We ran PBEsol+D3(BJ) on Na4Br3F (space group #221) and found that its volume is 22 Å³ per atom.

We ran DFT (PBEsol) on Nb2MoO8 (space group P1) (+1.6% biaxial strain in the (001) plane) and found that its volume is 14 Å³ per atom.